Formula; Symmetry; System; Method; Remark; Result
Cd5ZnSSe5; R3; -1% biaxial strain in the (0001) plane; HSE06; -; lowest optical phonon frequency at Γ (imaginary shown as negative) 38.91 cm-1
AlCrO2Cl2; Pmm2; -; r2SCAN+D3(BJ); -; ΔE_f -2.34 eV per atom
orthorhombic MgHg3O4; Pmmm, No. 47; -; r²SCAN; -; "calculated density 10.55 g/cm^3; mean nearest-neighbour distance 2.210 Å; cell length a 3.360 Å; unit-cell parameter b 4.408 Å; length of lattice vector c 7.329 Å; mean distance between the mercury site and the 6 closest atoms 2.465 Å"
tetragonal ZrCuIn5; P4/mmm, No. 123; -; PBEsol; -; ΔE_f -0.11 eV per atom
trigonal HfPt2Se3Te3; P3m1, No. 156; -; HSE06+D3(BJ); -; ΔE_f -0.63 eV per atom
tetragonal LaY2Sn; P4/mmm, No. 123; -; LDA; -; ΔE_f -0.38 eV per atom
monoclinic NbTi3C2; Pm, No. 6; -; r²SCAN; -; "electronic density of states near the Fermi level (within about 0.2 eV) 0.685 states/eV per atom; ħω_p (directional average) 3.933 eV; ρ_0λ averaged over transport directions 11.52 10⁻¹⁶ Ω m²"
monoclinic RbVOBr4; C2, No. 5; -; PET-OMat-S (machine-learned potential); doubtful: it relaxed to a cell whose proportions differ from the given one's by over 8%; bulk elastic modulus 5 GPa